We ran HISS on the (100) surface of KBH4 in P42/nmc (9.3 Å film) (remark: doubtful: it includes the strain energy of another functional's geometry) and found that its surface energy is 0.22 J/m².
When the (110) face of La$_5$Ag$_4$Al in P4/mmm, No. 123 (10.6 Å thin film) is calculated with r2SCAN, the surface energy is 0.82 J/m².